Calculated properties

r²SCAN gives an O atom (neighbours Ga at 2.03 Å (which has 5 O), Ga at 2.07 Å (5 O), In at 2.08 Å (5 O), In at 2.20 Å (6 O); 2.53 Å from the defect) at an O vacancy holding two H (charge +1; as two H on metals; the missing O was bonded to 3 In and 1 Zn; nearest metals Zn at 1.7 Å, In at 2.3 Å, In at 2.3 Å, In at 2.5 Å and Zn at 3.0 Å) in InGaZnO<sub>4</sub> with an amorphous structure (remark: a learned potential made the glass; the structure isn't a minimum in HSE06; this form is never the stable one in HSE06) an isotropic ¹⁷O hyperfine constant a<sub>iso</sub> of -13.8 MHz, a ¹⁷O hyperfine tensor eigenvalue closest to zero of -3.2 MHz, an intermediate-magnitude principal value of the ¹⁷O hyperfine tensor of -3.3 MHz and a ¹⁷O hyperfine tensor eigenvalue of greatest magnitude of -35.0 MHz.